First-principles data

Hf4 N7 Nb1 Zr2 (C2/m), uniaxially strained by +3% along [001], zero transverse strain | PBE | DOS near E$_{F}$ (about ±0.4 eV) 0.341 states/eV per atom | strain energy 12.78 meV atom⁻¹ | applied uniaxial stress (σ > 0 for tension) 11.71 GPa
Co1 Fe3 Ni8 (P2/m) | LDA | DOS near E$_{F}$ (about ±0.4 eV) 0.886 states/eV per atom | spin polarization ratio near the Fermi energy -46.91 % | highest spin magnetic moment among all atomic sites 2.695 μB
CoNiSi4 (C2/m), +6.75% shear strain between [010] and [001] | r2SCAN | DOS near E$_{F}$ (about ±0.4 eV) 0.169 states/eV per atom
VO$_{2}$(B), uniaxially strained by -3% along [100], zero transverse strain | PBEsol | DOS near E$_{F}$ (about ±0.4 eV) 0.423 states/eV per atom | spin polarization ratio near the Fermi energy 73.95 % | highest spin magnetic moment among all atomic sites 1.113 μB | strain energy 9.783 meV atom⁻¹ | applied uniaxial stress (σ > 0 for tension) -9.062 GPa
Fe1 S4 Ta1 (Cmmm) | PBE | DOS near E$_{F}$ (about ±0.4 eV) 0.637 states/eV per atom | highest spin magnetic moment among all atomic sites 1.291 μB
Al2NAs (P3m1), at 2 GPa | r2SCAN | DOS near E$_{F}$ (about ±0.4 eV) 0.214 states/eV per atom
In1 Mg10 Pb1 (P$\bar{6}$2m) | PBE | DOS near E$_{F}$ (about ±0.4 eV) 0.430 states/eV per atom
Li2 Se7 Sr1 Ta2 (I4/mmm), lattice parameters set to Li$_{2}$SrTa$_{2}$S$_{7}$ values | r2SCAN | DOS near E$_{F}$ (about ±0.4 eV) 0.162 states/eV per atom
C7 Ta4 W1 Zr2 (Cm) | AM05 | DOS near E$_{F}$ (about ±0.4 eV) 0.290 states/eV per atom
SnMo3Se2Te6 (Imm2) | vdW-DF-cx | DOS near E$_{F}$ (about ±0.4 eV) 0.332 states/eV per atom
Ti5CoSb2 (I4/mcm), -1.5% biaxial strain in the (100) plane | r2SCAN+rVV10 | DOS near E$_{F}$ (about ±0.4 eV) 1.136 states/eV per atom
Al3 Ni1 Pd1 Y1 (P6$_{3}$/mmc) | PBE | DOS near E$_{F}$ (about ±0.4 eV) 0.463 states/eV per atom
C6 Ta5 Zr1 (P$\bar{3}$m1), -2% isotropic strain within the (0001) plane | PBE | DOS near E$_{F}$ (about ±0.4 eV) 0.299 states/eV per atom | strain energy 17.96 meV atom⁻¹ | direction-averaged in-plane stress σ$_{ip}$ (positive for tension) -12.79 GPa
Ti5Nb2N7 (C2/m) | PBE | DOS near E$_{F}$ (about ±0.4 eV) 0.442 states/eV per atom | VRH shear modulus G 175.2 GPa | polycrystalline Young's modulus (Hill) 436.3 GPa
Ag2 Cu7 Ni1 Pt2 (Pmm2) | PBE | DOS near E$_{F}$ (about ±0.4 eV) 0.455 states/eV per atom
one-dimensional long-period superstructure PdCu$_{3}$ (P4/mmm), under an applied pressure of 4.5 GPa | vdW-DF-C09 | DOS near E$_{F}$ (about ±0.4 eV) 0.281 states/eV per atom